With r²SCAN, we obtain for the neutral v_Cs defect in tetragonal Bi2MgSrCs2 [P-4m2] (supercell of 24 atoms) a net spin magnetisation per cell of 1 μB and a max. atomic spin moment ms of 0.161 μB.
Calculations on the Ga_Be defect in rhombohedral Be2SrK2F8 [R-3m] (substitution level 1/8) with r²SCAN yield a net spin magnetisation per cell of 1 μB.
With LDA, we obtain for a neutral Cu interstitial in Zn4SSe3 [P3m1] (32-atom cell) (remark: doubtful: the moment doesn't fit the electron count, so bands are partly filled on this k-mesh) a net spin magnetisation per cell of 0.667 μB and a max. atomic spin moment ms of 0.191 μB.
Calculations on the Ge_P defect in monoclinic TiCaP2O8 [C2/m] (substitution level 1/6) with GGA-PBEsol yield a net spin magnetisation per cell of 1 μB and a max. atomic spin moment ms of 0.424 μB.